2H beta-gallium monoselenide, two-dimensional crystal, 2-layer-thick film by SevenNet-l3i5+D3(BJ) (machine-learned potential) => cleavage energy 0.3 J/m²